{"formula": "trigonal lithium cobalt silver hydride Li2CoAgH6", "sg": "P-3m1, #164", "xc": "r²SCAN shifted to the HSE06 gap", "index of refraction at 589 nm for light polarized perpendicular to the c-axis": 2.03, "refractive index nc at 589 nm": 2.30}
{"formula": "triclinic US2O9", "sg": "P-1, #2", "xc": "r²SCAN shifted to the HSE06 gap+SOC", "RI at 589 nm (vibration direction 8° from b)": 1.66, "n (λ = 589 nm, E at 36° to c)": 1.68, "RI at 589 nm (vibration direction 46° from a)": 1.76}
{"formula": "monoclinic thallium yttrium uranium sulfide Tl2Y2US6", "sg": "C2/m, #12", "xc": "r²SCAN+rVV10 shifted to the HSE06 gap", "n(589 nm) nearly ⊥ ab": 2.36, "RI at 589 nm (vibration direction 6° from a)": 2.40, "RI at 589 nm (vibration direction 3° from b)": 2.42}
{"formula": "rhombohedral Ba7Ti(BO3)6", "sg": "R-3, #148", "xc": "r²SCAN shifted to the HSE06 gap", "index of refraction at 589 nm for light polarized perpendicular to the c-axis": 1.80, "refractive index nc at 589 nm": 1.82}
{"formula": "rhombohedral cesium potassium gold arsenide Cs2KAu3As2", "sg": "R-3m, #166", "xc": "r²SCAN+rVV10 shifted to the HSE06 gap", "index of refraction at 589 nm for light polarized perpendicular to the c-axis": 3.53, "refractive index nc at 589 nm": 3.16}
{"formula": "rhombohedral YInTeSe", "sg": "R3m, #160", "xc": "r²SCAN+rVV10 shifted to the HSE06 gap", "index of refraction at 589 nm for light polarized perpendicular to the c-axis": 3.50, "refractive index nc at 589 nm": 4.00}
{"formula": "orthorhombic boric oxide (B2O3)", "sg": "P212121, #19", "xc": "r²SCAN shifted to the HSE06 gap", "refractive index na at 589 nm": 1.70, "refractive index for 589 nm light polarised parallel to the b-axis": 1.70, "refractive index nc at 589 nm": 1.71, "experiment": "B2O3 (phase not stated): refractive index 1.648 (at 589 nm, in the basal plane), refractive index 1.615 (at 589 nm, along c)"}
{"formula": "monoclinic lithium indium tungstate (LiInW2O8)", "sg": "C2/c, #15", "xc": "r²SCAN shifted to the HSE06 gap", "refractive index for 589 nm light polarised parallel to the b-axis": 2.13, "n (λ = 589 nm, E at 32° to c)": 2.20, "RI at 589 nm (vibration direction 33° from a)": 2.23}